Computed values

Formula; Symmetry; Functional; Result; measured
hexagonal LaHg2; P6/mmm; vdW-DF-cx; "theoretical density 11.86 g/cm³; E_compound − E_competing phases -31 meV atom⁻¹; density of states at the Fermi level 0.71 per eV per atom"; -
hexagonal Zr4GaC3; P6_3/mmc; DFT (r2SCAN); "theoretical density 6.48 g/cm³; E_compound − E_competing phases -3 meV atom⁻¹; E_coh 7.00 eV atom⁻¹; density of states at the Fermi level 0.18 per eV per atom"; -
tetragonal Pr5GeSi2; I4/mcm; DFT (r2SCAN); "theoretical density 6.28 g/cm³; E_compound − E_competing phases 1 meV atom⁻¹; density of states at the Fermi level 0.62 per eV per atom"; -
rhombohedral TaW4; R-3m; DFT (r2SCAN); "theoretical density 18.75 g/cm³; E_compound − E_competing phases 2 meV atom⁻¹; E_coh 8.05 eV atom⁻¹; density of states at the Fermi level 0.35 per eV per atom"; -
rhombohedral LaGdO2; R-3m; DFT (r2SCAN); "theoretical density 8.55 g/cm³; E_compound − E_competing phases 32 meV atom⁻¹; E_coh 6.47 eV atom⁻¹; density of states at the Fermi level 0.29 per eV per atom"; -
tetragonal YIr2P; I4_1/amd; DFT-PBEsol; "theoretical density 12.34 g/cm³; E_compound − E_competing phases -6 meV atom⁻¹; density of states at the Fermi level 0.45 per eV per atom"; -
trigonal ordered Cd0.25Zn0.75O; P3m1; DFT (r2SCAN); "theoretical density 6.02 g/cm³; E_compound − E_competing phases 55 meV atom⁻¹; E_coh 3.57 eV atom⁻¹"; -
tetragonal CdIn2SnAs4; I-42m; r2SCAN+rVV10; "theoretical density 5.63 g/cm³; E_compound − E_competing phases 1 meV atom⁻¹; E_coh 3.06 eV atom⁻¹; density of states at the Fermi level 0.00 per eV per atom"; -
tetragonal neodymium vanadate; -; DFT (r2SCAN); "theoretical density 4.93 g/cm³; E_compound − E_competing phases -251 meV atom⁻¹"; -
monoclinic LaCrAsO6; Cc; r2SCAN+U; "theoretical density 5.40 g/cm³; E_compound − E_competing phases 80 meV atom⁻¹"; -
orthorhombic CaV4O6; Cmcm; DFT (r2SCAN); "theoretical density 4.97 g/cm³; E_compound − E_competing phases 4 meV atom⁻¹; E_coh 6.08 eV atom⁻¹"; -
orthorhombic Ba6Bi3O; Cmc2_1; DFT-PBEsol; "theoretical density 5.49 g/cm³; E_compound − E_competing phases 101 meV atom⁻¹; density of states at the Fermi level 0.63 per eV per atom"; -
hexagonal Ba3Ru2TaO9; P6_3/mmc; DFT (r2SCAN); "theoretical density 7.68 g/cm³; E_compound − E_competing phases -1 meV atom⁻¹; E_coh 6.01 eV atom⁻¹; density of states at the Fermi level 0.24 per eV per atom"; -
Ba7Tl3O2; Cmmm; r2SCAN+rVV10; "theoretical density 6.84 g/cm³; E_compound − E_competing phases 8 meV atom⁻¹; E_coh 3.63 eV atom⁻¹; density of states at the Fermi level 0.51 per eV per atom"; -
orthorhombic potassium pentazolate; Pnma; DFT (r2SCAN); "theoretical density 1.97 g/cm³; E_compound − E_competing phases 125 meV atom⁻¹; E_coh 4.14 eV atom⁻¹"; KN5 (phase not stated): density = 2.002 g/cm³ (single crystal, 150 K, X-ray diffraction)
triclinic La4In4O11; P1; DFT (r2SCAN); "theoretical density 7.06 g/cm³; E_compound − E_competing phases 90 meV atom⁻¹; E_coh 5.66 eV atom⁻¹"; -